Simulation summary

Compound & System & Method & Remark & Quadrupole coupling eQVzz/h of ⁹¹Zr [MHz] & Field-gradient asymmetry η & Net spin on the atom (in its Voronoi cell) [electrons] & Net s spin on the atom (in its PAW sphere) [electrons] & Net p spin on the atom (in its PAW sphere) [electrons] & Net d spin on the atom (in its PAW sphere) [electrons] \\
\hline
monoclinic ZrO$_{2}$ & Cl–N defect pair (Cl$_{O}$–N$_{O}$), charge +1, spin 1/2, on the O site with 3 Zr at a mean 2.09 Å and the O site with 3 Zr at a mean 2.09 Å, about C1 symmetry, nucleus: Zr with 5 O at 2.05 to 2.19 Å, 1 N at 2.23 Å and 1 Cl at 2.45 Å, 2.23 Å from the atom with the most spin & HSE06 & this charge is never the stable one & -31.2 & 0.86 & -0.011 & -0.003 & -0.001 & -0.010 \\